| Compound | Symmetry | Functional | Electron–phonon contribution to dE_g/dT near 300 K (lattice held fixed) [meV/K] | Electronic dielectric constant calculated with PBEsol | Static dielectric constant (PBEsol) | Average energy of the IR-active phonons calculated with PBEsol [meV] |
|---|---|---|---|---|---|---|
| magnesium iodide | No. 227 | PBEsol | -0.747 | 4.4 | 7.7 | 29 |